Simulation summary

1. zinc-blende AlP [F-43m], Ta on Al's site, neutral, 2 unpaired electrons: PBEsol distance from Ta to P (the 4 nearest P) 2.42 Å, stretching force constant between Ta and P (the 4 nearest P) 10.0 eV/Å²